Calculated properties

Q: What does RPBE give for S at a Σ = 19 (116)[1-10] symmetric tilt GB in body-centred cubic Mo (one solute atom per 0.61 nm²) (remark: only its sign in r2SCAN was checked against measurements)?
A: The solute-induced change in the work of separation per solute atom in the Rice-Wang model, solute staying where cleavage leaves it (negative = embrittling) is -1.18 eV.

Task: estimate the ωB97M-V//ωB97X-D3(BJ) result for loss of neutral NH2 from ReO3(NH2)⁻ to form ReO3⁻ in the gas phase (remark: not checked against measurements).
Answer: ΔE of dissociation at 0 K 1.86 eV

Task: estimate the HSE06 on r2SCAN geometries result for an O atom (of a hydroxyl; neighbours In at 2.14 Å (which has 6 O), In at 2.15 Å (5 O); H at 0.963 Å; 0.96 Å from the defect) at interstitial H (charge -1; as a hydroxyl; nearest metals In at 2.6 Å, In at 2.6 Å, In at 2.8 Å, Zn at 3.1 Å and In at 3.2 Å) in amorphous indium gallium zinc oxide with an atomic ratio of In:Ga:Zn = 2:2:1 (remark: such values missed their lab check; a learned potential made the glass; metals trap two of the electrons, and in HSE06 such forms are almost never as stable as charge +1; includes a lasting rearrangement of the glass).
Answer: C_Q(¹⁷O) -7.22 MHz and asymmetry ηQ of the quadrupole coupling tensor 0.55

Q: What does scalar-relativistic r2SCAN give for the Li–F pair (neutral atoms, isolated) (lowest electronic state found, classical scattering by the repulsive part of the potential, Li striking F at rest, by laboratory energy) (remark: not checked against measurements)?
A: The Sn at 137 eV is 51.4 eV Å², the Sn at 410 eV is 63.0 eV Å², the Sn at 1365 eV is 72.1 eV Å² and the Sn at 4096 eV is 64.6 eV Å².

Q: What does rev-vdW-DF2//r2SCAN+rVV10 give for trisilylamine adsorbed on bare Cu2O(111) (coverage 0.81 per nm², reacted: split into Si3NH8 (on Cu and O) and H (on Cu), 1 Si-H bond opened) (remark: not checked against measurements; the surface is metastable, as it has a lower form; other products may be lower)?
A: The adsorption energy with surface reaction, referenced to the gas-phase molecule (exothermic negative) is -2.53 eV.

Q: What does ωB97M-V//ωB97X-D3(BJ) give for the gas-phase dissociative ionization e⁻ + FeCpEt(CO) → FeCp(CO) + C2H5⁺ + 2 e⁻ (remark: not checked against measurements; a ground state's spin is unsure)?
A: The Eth (thermochemical, 0 K) is 9.69 eV.

Task: estimate the DD-RSH-CAM result for tantalum at an interstitial site in zinc-blende GaAs (remark: a lower state may be missing; this method missed its lab check).
Answer: maximum stable charge state 2 e and lowest stable defect charge state 0.00 e

Task: estimate the RPBE//rev-vdW-DF2 result for the surface reaction HCOOH(ads) + F(ads) → HCOO(ads) + HF(ads) on Rh(111) (remark: not checked against measurements).
Answer: reaction energy at infinite separation of the adsorbed species -0.55 eV

Q: What does ωB97M-V//ωB97X-D3(BJ) give for the dissociative (e,2e) reaction of gas-phase MgCl leading to Cl⁺ and atomic Mg (remark: not checked against measurements)?
A: The Eth (thermochemical, 0 K) is 16.05 eV.

Q: What does HSE06 on r2SCAN+rVV10 geometries give for orthorhombic (oIII, Pca2_1) HfO2 with 6.25% of its oxygen sites left vacant without charge compensation (stress-free, Hf32O60 cell, uniform polarization reversal with the polar and spacer layers swapping roles) (remark: not checked against measurements)?
A: The switching barrier Eb is 68.2 meV per formula unit.

Q: What does r2SCAN+rVV10 give for a free-standing (010) slab of polar orthorhombic (Pca21) Hf0.5Zr0.5O2 with 8 cation layers (polar axis c, Hf and Zr in alternate planes, with 2 H2O taken up on each face per 27 Å² cell) (remark: not checked against measurements)?
A: The cation sublattice layer spacing L1–L2 (L1 at the surface, both faces averaged) is 2.313 Å, the cation sublattice layer spacing L2–L3 (L1 at the surface, both faces averaged) is 2.696 Å, the cation sublattice layer spacing L3–L4 (L1 at the surface, both faces averaged) is 2.341 Å and the cation sublattice layer spacing L4–L5 (L1 at the surface, both faces averaged) is 2.696 Å.

Task: estimate the optB88-vdW on rev-vdW-DF2 geometries result for an ordered monolayer of the amine C8H19N (R-NH2 → RNH2*, R = octyl) on clean monoclinic HfO2(001) (3.79 molecules per nm², 1 per cell) (remark: not checked against measurements).
Answer: SAM formation energy per molecule vs the unfunctionalized surface and gas-phase precursor (negative if exothermic) -2.48 eV

Task: estimate the DFT (r2SCAN) result for wurtzite Ga0.75Sc0.25N alloyed with Gd at 4.17% of the cation sites (stress-free, one quasi-random Ga34Sc12Gd2N48 cell) (remark: not checked against measurements).
Answer: stiffened longitudinal acoustic velocity along c 7.02 km s⁻¹

Q: What does RPBE ΔSCF on r2SCAN+rVV10 geometries give for an N atom (in N2; bonded to N, and to 3 W of the surface; one of 2 alike) of reacted N2O (split into N2 (on W) and O (on W)) on bare W(110) (coverage 0.88 per nm²) (remark: not checked against measurements; other products may be lower)?
A: The ΔBE(N 1s) relative to N-bonded N in N2O gas, after adding the adsorbate-free surface work function Φ is -5.10 eV.

Q: What does ωB97M-V//ωB97X-D3(BJ) give for the gas-phase ligand exchange Cu(P(CH3)3)(acac) + AlH3 → CuH(P(CH3)3) + AlH2(acac) (acac: acetylacetonate)?
A: The Eckart-barrier tunneling enhancement factor at the highest saddle point at 100 °C is 1, the Eckart-barrier tunneling enhancement factor at the highest saddle point at 200 °C is 1, the Eckart-barrier tunneling enhancement factor at the highest saddle point at 300 °C is 1 and the Eckart-barrier tunneling enhancement factor at the highest saddle point at 400 °C is 1.

Task: estimate the r2SCAN + T-matrix and Boltzmann transport result for Nb on Zn's site in ZnInGaO4 (R3m) (ordered model, charge +3, no free-carrier scattering, 1e20 defects/cm³, averaged over directions) (remark: this method missed its lab check on dopants that give free carriers; the defect's scattering is probably a little low; the real, disordered material conducts heat much less well).
Answer: lattice thermal conductivity κL at 200 K 27.1 W/mK, lattice thermal conductivity κL at 400 K 13.2 W/mK and lattice thermal conductivity κL at 600 K 8.95 W/mK

Task: estimate the r2SCAN-D4//PBE0-D3(BJ) result for the gas-phase reaction GaH2(NEt2) → GaH3 + EtN=CHMe (remark: not checked against measurements).
Answer: molar enthalpy of reaction, Δ_rH_m, at 298 K 126.2 kJ/mol

Q: What does ωB97M-V//ωB97X-D3(BJ) give for the dissociative (e,2e) reaction of gas-phase GeO leading to O⁺ and atomic Ge (remark: not checked against measurements; an atom's spin-orbit lowering may be too small)?
A: The Eth (thermochemical, 0 K) is 20.41 eV.

Task: estimate the DFT (r2SCAN) result for WSi2 (I4/mmm) (C11b structure, under a constant hydrostatic pressure of 8 GPa, in tension along [100], other stresses relaxed, stress and strain counted from the hydrostatic state).
Answer: spacing of the Si-Si neighbours stretched most by the load at 0% strain in tension 2.596 Å, spacing of the Si-Si neighbours stretched most by the load at 1% strain in tension 2.603 Å, spacing of the Si-Si neighbours stretched most by the load at 2.5% strain in tension 2.614 Å, spacing of the Si-Si neighbours stretched most by the load at 5% strain in tension 2.632 Å, spacing of the Si-Si neighbours stretched most by the load at 7.5% strain in tension 2.652 Å and spacing of the Si-Si neighbours stretched most by the load at 10% strain in tension 2.673 Å

Task: estimate the hybrid DFT (HSE06) result for Nb on Si's site in beta-Si3N4 (P63/m) (net spin 0 μB at charge -3 and 1 μB at charge -4, in a metastable form at charge -3) (remark: one charge is never the lowest (negative U); an unsure charge correction).
Answer: mass-weighted lattice relaxation ΔQ between the -3 and -4 charge states 1.59 amu^½ Å and max. atomic displacement, -3/-4 0.13 Å

Q: What does transition-state theory on r2SCAN+rVV10 give for bis(ethylcyclopentadienyl)ruthenium adsorbed on a full inhibitor layer of isopropanol (bound by iPrOH → C3H7O* + ½ H2; 3.8 per nm²), less one molecule per cell, on pristine Ru(0001) (1.57 nm² cell, gas at 10 Pa) (remark: not checked against measurements; with estimated vibrations)?
A: The log10 of the equilibrium site occupancy (fraction of sites) by the intact molecule at 250 °C, neglecting reactions is -3.2.

Q: What does ωB97M-V//ωB97X-D3(BJ) give for the gas-phase dissociation SiBr4 → SiBr3 + Br (remark: not checked against measurements)?
A: The dissociation energy at 0 K is 3.75 eV.

Task: estimate the rev-vdW-DF2 result for Ir(acac)(CO)2 adsorbed on Si-terminated IrSi(011) (axes b < a < c) precovered with 6.4 Cl per nm² (1.57 nm² cell, acac: acetylacetonate) (remark: this method missed its lab check on clean surfaces; the surface itself rearranges; the layer rearranges into a higher form than its reference, and a lower one may exist).
Answer: adsorption energy E_ads (negative = bound) -1.24 eV and adsorption energy relative to that on the clean surface (positive = destabilized) 1.52 eV

Task: estimate the r2SCAN + a Boltzmann size-effect model result for cubic MgAg2In (No. 225) ((110) top surface, current along [1-10], single crystal with fully diffuse surfaces) (remark: not checked against measurements; its bulk resistivity comes from a calculation that missed its lab check; the lattice has imaginary phonons at 295 K in one or more functionals).
Answer: film resistivity ρ at t = 5 nm, T = 295 K 13.8 uOhm cm, film resistivity ρ at t = 10 nm, T = 295 K 10.2 uOhm cm and film resistivity ρ at t = 20 nm, T = 295 K 8.16 uOhm cm